Simulation summary

We ran PBE+D3(BJ) on monoclinic In4Al2Se3S3 (Cm, no. 8) (remark: doubtful) and found that its electron effective mass is 0.39 m_0.

We ran optB88-vdW on a sheet of BiScSe2Te (R3m) (3 layers) and found that its computed band-gap energy is 0.00 eV.

When Sn substituting for Ga in GaAlNP (P3m1) (1 in 9) is calculated with PET-OMat-S (machine-learned potential), the ΔE_sub is 1.64 eV.

We ran PW91 on the (010) surface of CoPtSi2 (Pmc21) (17.7 Å film) and found that its electron work function is 4.76 eV.

When a β-Sn3N4(0001) slab (3.4 Å film) is calculated with SevenNet-0 (machine-learned potential), the E_surf is 0.83 J/m^2.

We ran r2SCAN on a rhombohedral InGaN2(010) slab (R-3m, no. 166) (9.5 Å film) and found that its VBM depth below vacuum is 4.83 eV.

We ran WC on Co substituting for Au in Au (Fm-3m) (6.25% Co) and found that its DOS within ~0.4 eV of EF is 0.477 states/eV per atom, its DOS spin polarization near EF is -38.46 %, its total spin moment per cell is 1.841 μB and its maximum atom-resolved spin moment is 1.838 μB.

We ran PBE on C_N (site 6 of 6) in trigonal YGa4AlN6 (P3m1, no. 156) (16.7% C) and found that its computed energy gap between occupied and unoccupied states is 0.000 eV.

We ran rev-vdW-DF2 on neutral Ge_Sn in rhombohedral SnGeSTe (R3m, no. 160) (28-atom cell, from the pure elements) and found that its formation energy E_f is 0.47 eV.

When neutral V_Zn in tetragonal Zn2Cd3S4Te (I-4m2, no. 119) (30-atom cell, from the pure elements) is calculated with PBE (remark: doubtful: it includes the strain energy of another functional's geometry), the formation energy E_f is 3.18 eV.

When cubic Sr2HfTiO6 (Fm-3m, no. 225) is calculated with SevenNet-0 (machine-learned potential), the bulk modulus B is 169 GPa.

We ran HSE06@PBE on a lonsdaleite Si(11-20) slab (9.6 Å film, hydrogen-capped) and found that its electron affinity is 3.17 eV.